{"compound": "Y3Ag3Ge2Si", "space_group": "P-62m", "method": "DFT (r2SCAN)", "average Bader volume of Y [Å3]": 15.9, "average Bader volume of Ag [Å3]": 21.1, "average Bader volume of Ge [Å3]": 25.8, "average Bader volume of Si [Å3]": 21.0}
{"compound": "Cs2PbBr3F", "space_group": "Immm", "method": "r²SCAN+rVV10", "average Bader volume of Cs [Å3]": 40.6, "average Bader volume of Pb [Å3]": 23.4, "average Bader volume of Br [Å3]": 43.9, "average Bader volume of F [Å3]": 20.3}
{"compound": "Co(AsF6)2", "space_group": "P-1", "method": "r²SCAN+U+rVV10", "average Bader volume of Co [Å3]": 9.2, "average Bader volume of As [Å3]": 5.1, "average Bader volume of F [Å3]": 13.1}
{"compound": "NaEu2Se3", "space_group": "Immm", "method": "r²SCAN+rVV10", "average Bader volume of Na [Å3]": 9.6, "average Bader volume of Eu [Å3]": 19.3, "average Bader volume of Se [Å3]": 37.9}
{"compound": "CaLaCrTiO6", "space_group": "Pc", "method": "r²SCAN+U", "average Bader volume of Ca [Å3]": 11.6, "average Bader volume of La [Å3]": 17.0, "average Bader volume of Cr [Å3]": 7.4, "average Bader volume of Ti [Å3]": 6.6, "average Bader volume of O [Å3]": 12.1}
{"compound": "CaLaAu2Zn2", "space_group": "P-3m1", "method": "DFT (r2SCAN)", "average Bader volume of Ca [Å3]": 13.9, "average Bader volume of La [Å3]": 22.7, "average Bader volume of Au [Å3]": 30.6, "average Bader volume of Zn [Å3]": 19.1}
{"compound": "C10H16Cl2Si2", "space_group": "P21/c", "method": "r²SCAN+rVV10", "average Bader volume of Si [Å3]": 4.6, "average Bader volume of C [Å3]": 13.2, "average Bader volume of H [Å3]": 6.9, "average Bader volume of Cl [Å3]": 36.4}
{"compound": "NbNiSi2", "space_group": "P4/nmm", "method": "DFT (r2SCAN)", "average Bader volume of Nb [Å3]": 13.8, "average Bader volume of Ni [Å3]": 11.6, "average Bader volume of Si [Å3]": 14.8}
{"compound": "BiCrSe2", "space_group": "R-3m", "method": "r²SCAN+rVV10", "average Bader volume of Bi [Å3]": 33.4, "average Bader volume of Cr [Å3]": 10.3, "average Bader volume of Se [Å3]": 26.9}
{"compound": "Ba6Bi2SbN", "space_group": "P21/c", "method": "r²SCAN+rVV10", "average Bader volume of Ba [Å3]": 32.9, "average Bader volume of Bi [Å3]": 66.6, "average Bader volume of Sb [Å3]": 56.2, "average Bader volume of N [Å3]": 22.4}
{"compound": "LiP5", "space_group": "Pna21", "method": "DFT (r2SCAN)", "average Bader volume of Li [Å3]": 4.1, "average Bader volume of P [Å3]": 22.3}
{"compound": "Rb3MnS3", "space_group": "P21/c", "method": "r²SCAN+rVV10", "average Bader volume of Rb [Å3]": 28.8, "average Bader volume of Mn [Å3]": 12.4, "average Bader volume of S [Å3]": 36.8}
{"compound": "Ba2InO", "space_group": "Cmcm", "method": "r²SCAN+rVV10", "average Bader volume of Ba [Å3]": 28.6, "average Bader volume of In [Å3]": 40.7, "average Bader volume of O [Å3]": 17.1}
{"compound": "ZrNiSb", "space_group": "P-6m2", "method": "DFT (r2SCAN)", "average Bader volume of Zr [Å3]": 15.4, "average Bader volume of Ni [Å3]": 16.2, "average Bader volume of Sb [Å3]": 24.2}
{"compound": "Cs3KPo2O6", "space_group": "P-3m1", "method": "r²SCAN+rVV10", "average Bader volume of Cs [Å3]": 35.8, "average Bader volume of K [Å3]": 18.8, "average Bader volume of Po [Å3]": 29.0, "average Bader volume of O [Å3]": 18.8}
{"compound": "SrIrPdIn2", "space_group": "P4/nmm", "method": "DFT (r2SCAN)", "average Bader volume of Sr [Å3]": 19.4, "average Bader volume of Ir [Å3]": 29.9, "average Bader volume of Pd [Å3]": 23.9, "average Bader volume of In [Å3]": 20.7}
{"compound": "SrCu3Zr4O12", "space_group": "Im-3", "method": "r²SCAN+U", "average Bader volume of Sr [Å3]": 15.1, "average Bader volume of Cu [Å3]": 10.5, "average Bader volume of Zr [Å3]": 9.9, "average Bader volume of O [Å3]": 12.6}
{"compound": "CaMnO3", "space_group": "Imma", "method": "r²SCAN+U", "average Bader volume of Ca [Å3]": 11.0, "average Bader volume of Mn [Å3]": 6.5, "average Bader volume of O [Å3]": 11.4}
{"compound": "Gd2Ge2O7", "space_group": "C2/m", "method": "DFT (r2SCAN)", "average Bader volume of Gd [Å3]": 15.5, "average Bader volume of Ge [Å3]": 7.6, "average Bader volume of O [Å3]": 16.2}
{"compound": "K3TiF6", "space_group": "P-1", "method": "r²SCAN+U", "average Bader volume of K [Å3]": 20.0, "average Bader volume of Ti [Å3]": 8.0, "average Bader volume of F [Å3]": 16.8}
{"compound": "In2Sn2O7", "space_group": "Fd-3m", "method": "DFT (r2SCAN)", "average Bader volume of In [Å3]": 12.4, "average Bader volume of Sn [Å3]": 9.9, "average Bader volume of O [Å3]": 12.8}
{"compound": "LaY7O12", "space_group": "C2/c", "method": "DFT (r2SCAN)", "average Bader volume of La [Å3]": 19.0, "average Bader volume of Y [Å3]": 13.0, "average Bader volume of O [Å3]": 16.4}
{"compound": "C14H18O2", "space_group": "P-1", "method": "r²SCAN+rVV10", "average Bader volume of C [Å3]": 8.4, "average Bader volume of H [Å3]": 6.1, "average Bader volume of O [Å3]": 16.8}
{"compound": "Ba2Pd4GeBi3", "space_group": "P-4m2", "method": "r²SCAN+rVV10", "average Bader volume of Ba [Å3]": 26.4, "average Bader volume of Pd [Å3]": 22.7, "average Bader volume of Ge [Å3]": 22.0, "average Bader volume of Bi [Å3]": 27.4}
{"compound": "BaHfSe3", "space_group": "P-1", "method": "r²SCAN+rVV10", "average Bader volume of Ba [Å3]": 28.3, "average Bader volume of Hf [Å3]": 12.9, "average Bader volume of Se [Å3]": 33.5}
{"compound": "Y2Co2SiC", "space_group": "Immm", "method": "DFT (r2SCAN)", "average Bader volume of Y [Å3]": 15.7, "average Bader volume of Co [Å3]": 17.1, "average Bader volume of Si [Å3]": 19.9, "average Bader volume of C [Å3]": 13.7}
{"compound": "V6Zn2C", "space_group": "P-62m", "method": "DFT (r2SCAN)", "average Bader volume of V [Å3]": 11.5, "average Bader volume of Zn [Å3]": 16.4, "average Bader volume of C [Å3]": 10.4}
{"compound": "Zr3CBi", "space_group": "Cmmm", "method": "DFT (r2SCAN)", "average Bader volume of Zr [Å3]": 16.9, "average Bader volume of C [Å3]": 15.8, "average Bader volume of Bi [Å3]": 34.1}
{"compound": "Pt5Cu3", "space_group": "P1", "method": "DFT (r2SCAN)", "average Bader volume of Pt [Å3]": 16.2, "average Bader volume of Cu [Å3]": 10.4}
{"compound": "Ca2AcNbO6", "space_group": "Pc", "method": "DFT (r2SCAN)", "average Bader volume of Ca [Å3]": 11.8, "average Bader volume of Ac [Å3]": 21.0, "average Bader volume of Nb [Å3]": 8.8, "average Bader volume of O [Å3]": 14.5}
{"compound": "TmRuGa3", "space_group": "Pm-3m", "method": "DFT (r2SCAN)", "average Bader volume of Tm [Å3]": 14.7, "average Bader volume of Ru [Å3]": 19.6, "average Bader volume of Ga [Å3]": 16.8}
{"compound": "Pd2ZnIn", "space_group": "Fm-3m", "method": "DFT (r2SCAN)", "average Bader volume of Pd [Å3]": 17.8, "average Bader volume of Zn [Å3]": 12.3, "average Bader volume of In [Å3]": 15.2}